Task: estimate the r²SCAN result for N migration by the interstitial mechanism in TiAl3 (I4/mmm) (remark: not checked against measurements).
Answer: migration barrier for diffusion within the (001) plane (without zero-point energy) 1.46 eV and migration barrier for diffusion within the (001) plane (with zero-point energy) 1.44 eV

Task: estimate the r²SCAN result for an H atom (neighbours Zn at 1.75 Å (which has 3 O), Zn at 1.82 Å (3 O); nearest O at 2.48 and 2.60 Å) at interstitial H (charge 0; as H on metal; nearest metals Zn at 1.7 Å, Zn at 1.8 Å, Ga at 3.1 Å, Zn at 3.4 Å and Ga at 3.6 Å) in low-density a-InGaZnO$_{4}$ model with ρ = 5.53 g·cm⁻³ (remark: a learned potential made the glass; the structure isn't a minimum in HSE06; this form is never the stable one in HSE06).
Answer: net s spin on the atom (in its PAW sphere) 0.145 electrons

Q: What does r2SCAN+rVV10 give for a C atom (in C4H10AlO; bonded to 3 H and C; one of 2 alike) of reacted AlMe2(OiPr) (split into C4H10AlO (on Rh) and CH3 (on Rh)) on clean Rh(111) surface (surface concentration Γ = 1.01 nm⁻²) (remark: other products may be lower)?
A: The shortest bond length C-H is 1.09 Å, the longest bond length C-H is 1.10 Å, the bond length C-C is 1.51 Å and the height above the adsorbate-free surface's top heavy atom is 3.3 Å.

Task: estimate the optB88-vdW//r2SCAN+rVV10 result for the reaction Ru(EtCp)(dmpd) → Ru(EtCp)* + dmpd* (Ru(EtCp)(dmpd) = (2,4-dimethylpentadienyl)(ethylcyclopentadienyl)ruthenium) on clean Mo(110) surface (lateral cell area: 1.12 nm²) (remark: not checked against measurements).
Answer: reaction energy (from the separated reactants to the adsorbed products) -4.82 eV